Fe6AlGaB (P-6), FM by PBEsol → magnetization M 1.35 μB per atom
Ba4CuO5 (I4/m) by PBEsol → magnetization M 0.10 μB per atom
Mn3GaVSe8 (R3m) by PBEsol (remark: doubtful) → magnetization M 0.47 μB per atom
FeCu3C6N6 (P-31m) by mBEEF → magnetization M 0.06 μB per atom
W2Fe3As (P63/mmc) by GAM → magnetization M 1.19 μB per atom
Hf2ZrFe4Ge4 (Immm) by PBEsol → magnetization M 0.46 μB per atom
Ni3AuC (Pm-3m) by PBEsol → magnetization M 0.11 μB per atom
Fe3Cu2Co2 (C2/m) by r2SCAN → magnetization M 1.73 μB per atom
MnAl2TiO6 (R3), under biaxial strain of +1% in the (0001) plane, other dimensions fixed by PBEsol (remark: not the ground state) → magnetization M 0.50 μB per atom
RuNiCo4 (C2/m) by HSE06 → magnetization M 1.76 μB per atom
Re4Fe2PtNi3 (P4mm) by vdW-DF-cx → magnetization M 0.42 μB per atom
NiRh3Co4 (P4mm) by PBEsol → magnetization M 0.92 μB per atom
Pu3Al (P4mm), +2.4% (001) biaxial strain by GAM → magnetization M 0.00 μB per atom
Mn2AlB2 MAB phase (Cmmm), +2.4% biaxial strain in the (100) plane, other dimensions held by HISS (remark: doubtful: the cells may be in different spin or electronic states, so their differences needn't come from the stated change) → magnetization M 1.15 μB per atom
Fe2TeS6 (P42/mnm) by LDA → magnetization M 0.50 μB per atom
Pb2FeNbO6 (Fm-3m), +0.8% [110] uniaxial strain by PBEsol (remark: not the ground state) → magnetization M 0.48 μB per atom